DFT results

Crystal; Space group; System; Functional; Remark; Result; experiment
tetragonal Mo2PdTi3; No. 123; -; DFT (PBEsol); -; c-axis resistivity–mean free path product 13.21 10⁻¹⁶ Ω m²; -
Cu2In; C2/c; -; r2SCAN meta-GGA; -; density of states within about 0.2 eV of the Fermi energy 0.271 states/eV per atom; -
tetragonal ordered In0.5Ga0.375Al0.125As; No. 115; -; DFT (PBEsol); -; "Voigt–Reuss–Hill shear modulus 31.94 GPa; VRH-averaged elastic modulus E 81.57 GPa; elastic modulus C11 108.8 GPa; elastic modulus C12 28.02 GPa; elastic modulus C13 46.34 GPa; elastic modulus C33 89.58 GPa"; -
CdZn4S5; R3m; -; PET-OMAD-S (machine-learned potential); -; B_0 71 GPa; -
monoclinic ordered AgGaSe0.5S0.5Te; No. 5; -; DFT-LDA; -; average volume per atom 25.0 Å3/atom; -
trigonal magnesium carbonate (MgCO3); No. 150; -1% uniaxial strain along [0001]; r2SCAN meta-GGA; -; "a-axis lattice constant 4.625 Å; c 7.538 Å; D_calc 3.008 g/cm^3; average nearest-neighbor distance ⟨d_NN⟩ 1.451 Å; shortest Mg–neighbor distance in the first coordination shell 2.085 Å; longest Mg–neighbour distance in the first coordination sphere 2.126 Å"; unstrained MgCO3 (magnesite, R-3c): density = 3 g/cm³
orthorhombic AsCa2F; No. 59; -; DFT (PBEsol); doubtful; "one-third of the trace of the high-frequency dielectric tensor 6.975; long-wavelength index of refraction (isotropic average) 2.641"; -
KInS3; Cmc21; -; DFT (PBEsol); -; m_e* 0.24 m_e; -
Sc3Ru2Cu; P4/mmm; -; r2SCAN meta-GGA; -; "density of states within about 0.2 eV of the Fermi energy 0.547 states/eV per atom; orientationally averaged unscreened plasma frequency 4.876 eV; ω_p (basal plane) 4.621 eV; intraband plasma frequency ω_p (E ∥ c) 5.349 eV; directionally averaged resistivity–mean free path product 12.16 10⁻¹⁶ Ω m²; (ρλ)_ab 12.38 10⁻¹⁶ Ω m²"; -
tetragonal AgCu2InSe4; No. 121; -; r2SCAN meta-GGA; -; formation enthalpy -0.33 eV atom⁻¹; -
tetradymite-type Bi2SeTe2; No. 166; -; rev-vdW-DF2; -; lowest optical-branch frequency at the BZ center (negative for an imaginary mode) 38.83 cm⁻¹; -
tetragonal Pd2TaW; No. 99; -; r2SCAN meta-GGA; -; "D_calc 15.12 g/cm^3; average nearest-neighbor distance ⟨d_NN⟩ 2.699 Å; a-axis lattice constant 3.281 Å; c 5.891 Å; average of the 14 shortest interatomic distances from the W site 2.930 Å"; -